Simulation summary

* P-on-S substitutional defect in unsupported monolayer 2H-WS2 subjected to 2% equibiaxial compression: HSE (remark: depends on the cell's size; not checked against measurements) formation energy when neutral (from black P and α-S) 2.28 eV